K$_{2}$AgF$_{5}$ (potassium silver fluoride) (#5) was studied in r2SCAN meta-GGA, where its mass per unit volume equals 3.09 g/cm^3 and its energy of cohesion equals 3.24 eV per atom.
Within r2SCAN meta-GGA, MoRuSi (molybdenum ruthenium silicide) (#62) is found to have a magnetization M of 0.00 Bohr magnetons per atom.
Np$_{2}$Se$_{5}$ (neptunium selenide) (#137) was studied in r²SCAN+rVV10, where its mass per unit volume equals 8.91 g/cm^3, its energy above the convex hull of competing phases equals -36 meV per atom, its energy of cohesion equals 4.76 eV per atom and its D(E$_{F}$) equals 0.68 per eV per atom.
Within DFT (PBE), CuO (P6222) is found to have a magnetization M of 0.00 Bohr magnetons per atom.
Within HSE06 hybrid DFT, lead oxalate (#2) is found to have a computed E$_{g}$ (direct) of 4.18 eV.
Within r2SCAN meta-GGA, SrCa2Cl6 (C2/c) is found to have a magnetization M of 0.00 Bohr magnetons per atom.
Within r²SCAN+rVV10, Cs3Na2Au3S4 (P2/m) is found to have a mass per unit volume of 5.19 g/cm^3 and an energy of cohesion of 3.29 eV per atom.
Within r2SCAN meta-GGA, TlCu$_{2}$S$_{2}$ (thallium copper sulfide) (#139) (spin-restricted) is found to have a mass per unit volume of 6.83 g/cm^3, an energy of cohesion of 3.51 eV per atom and a D(E$_{F}$) of 0.511 per eV per atom.
Within r²SCAN+rVV10, iron(III) iodide (#12) is found to have a volume per atom of 41.8 Å3/atom.
Within r2SCAN meta-GGA, CaZnN (calcium zinc nitride) (#129) is found to have a mass per unit volume of 4.23 g/cm^3, an energy of cohesion of 3.38 eV per atom and a D(E$_{F}$) of 0.42 per eV per atom.
Within r2SCAN meta-GGA, Sc$_{2}$CAs (#194) is found to have a magnetization M of 0.00 Bohr magnetons per atom.
germanium dioxide (#92) was studied in r²SCAN+rVV10, where its bulk modulus B$_{0}$ equals 24 GPa. In the lab, GeO2 (rutile type, P42/mnm) shows a bulk modulus of 265 GPa (K' fixed at 4, high-pressure X-ray diffraction).
the Fe-Ni-Al compound FeNi$_{2}$Al$_{3}$ (#164) was studied in r2SCAN meta-GGA, where its magnetization M equals 0.00 Bohr magnetons per atom.
Within DFT (PBE), the Mg-Ni-Ga compound MgNiGa$_{2}$ (#63) is found to have a formation energy per atom of -0.33 eV per atom.
thallium oxychloride (#59) was studied in optB86b-vdW, where its magnetization M equals 0.00 Bohr magnetons per atom.
NiPuCl6 (R-3) was studied in r²SCAN+U, where its mass per unit volume equals 4.30 g/cm^3.
Within r2SCAN meta-GGA, TiCrAs (titanium chromium arsenide) (#62) is found to have a mass per unit volume of 6.47 g/cm^3, an energy above the convex hull of competing phases of 48 meV per atom, an energy of cohesion of 4.34 eV per atom and a D(E$_{F}$) of 0.24 per eV per atom.
Within HSE06 hybrid DFT, LiH2PO4 (Fdd2) is found to have a formation energy per atom of -1.87 eV per atom. Measurements on LiH2PO4 (Pna21) find a formation enthalpy of -1586.6 kJ/mol (298 K).
CeNiSi (I41md) was studied in r2SCAN meta-GGA, where its volume per atom equals 18.9 Å3/atom.
Within r²SCAN+D4, NSOF5 (Pm) is found to have a formation energy per atom of -1.29 eV per atom.
Within r2SCAN meta-GGA, Hf$_{4}$Nb$_{2}$N$_{5}$ (hafnium niobium nitride) (#166) is found to have a magnetization M of 0.00 Bohr magnetons per atom.
InReO$_{4}$F$_{2}$ (#2) was studied in r²SCAN+rVV10, where its formation energy per atom equals -2.08 eV per atom.
CsNaH2 (P4/nmm) was studied in r²SCAN+rVV10, where its mass per unit volume equals 2.99 g/cm^3, its energy above the convex hull of competing phases equals 3 meV per atom and its energy of cohesion equals 1.94 eV per atom.
TiGeBr$_{6}$ (#148) was studied in HSE06+D3, where its magnetization M equals 0.00 Bohr magnetons per atom.